Computed values

Formula, Space group, Method, Result
ZnAlAsSe, "Pmm2, #25", HSE06 hybrid DFT, calculated E_g 1.85 eV
NbSeBr, R3m, r²SCAN+D4, "m*_DOS,e 4.55 m₀; smallest splitting between the lowest and next conduction bands near the conduction band minimum 0.10 eV; smallest principal value of the conduction-band effective mass tensor 3.71 m₀; largest principal value of the conduction-band effective mass tensor 3.88 m₀; CB to CB+1 separation ΔE at the CBM k-point 0.42 eV; hole DOS mass 7.57 m₀"
Ho2Zr2O7, "Fd-3m, #227", r2SCAN meta-GGA, G 99 GPa; elastic modulus 251 GPa
K3SiF7, "P4/mbm, #127", r²SCAN+rVV10, atomic volume 14.2 Å3/atom
CaPd2As2, "I4/mmm, #139", r2SCAN meta-GGA, "intraband plasma energy at the r2SCAN level 4.96 eV; 300 K resistivity of 8-nm-wide square nanowires calculated with the r²SCAN functional 26.7 μΩ-cm; phonon-limited electrical resistivity at 77 K from the Ziman formula 5.52 μΩ-cm; phonon-limited temperature coefficient of resistivity α (r2SCAN, 300 K) 0.35 % per K; τ_Drude (300 K, r2SCAN) 7.5 fs; ratio of the largest to the smallest principal resistivity calculated with r2SCAN 2.35"
CaTi3N4, C2/m, r2SCAN meta-GGA, mass density 4.76 g cm⁻³; cohesive energy (E_coh) 6.14 eV atom⁻¹; D(E_F) 0.321 per eV per atom
LiTiPd2, "I4/mmm, #139", r2SCAN meta-GGA, atomic volume 14.3 Å3/atom
CaZnTi2O6, "P4_2mc, #105", r2SCAN meta-GGA, atomic volume 10.5 Å3/atom
In2SeS, Pmma, "r²SCAN+rVV10, averaged at 300 K", average effective mass of holes 0.33 m₀
K2Lu3Zn5Ge5, P3m1, r2SCAN meta-GGA, "root mean square Fermi velocity 4.31 10⁵ m/s; plasma frequency anisotropy ω_p,mid/ω_p,min 8.0"
Cs2Rb3AgSb2, R3m, r²SCAN+rVV10, mass density 4.34 g cm⁻³; energy above the lowest-energy combination of other phases -1 meV per atom; cohesive energy (E_coh) 2.14 eV atom⁻¹
KMo3Te3, "P6_3/m, #176", r²SCAN+rVV10, mass density 6.38 g cm⁻³; energy above the lowest-energy combination of other phases -78 meV per atom; cohesive energy (E_coh) 4.35 eV atom⁻¹
cubic vacancy-ordered double perovskite Rb2TeI6, -, r²SCAN+rVV10 with independent particles and r²SCAN+rVV10's gap, independent-particle electronic dielectric constant 6.91; spread of the absorption onset energy E_onset between polarisations 0.00 eV
RhSn, "P2_1/c, #14", r2SCAN meta-GGA, net magnetization 0.00 μB per atom
LiPO2F2, "C2/m, #12", r2SCAN meta-GGA, atomic volume 14.9 Å3/atom
La6B2N7, "C2/m, #12", r²SCAN+rVV10, atomic volume 15.6 Å3/atom